Calculated properties

Crystal & Symmetry & Functional & Density of states within about 0.2 eV of the Fermi level [states/eV per atom] & Shear modulus (Hill average) [GPa] & Young's modulus (Hill average) [GPa] & Elastic constant C11 [GPa] & Elastic constant C12 [GPa] & Elastic constant C13 [GPa] \\
\hline
Ca$_2$Cu$_4$SiGe & P$\bar{3}$m1 & PBEsol & 0.361 & 40.17 & 101.0 & 183.5 & 66.45 & 19.69 \\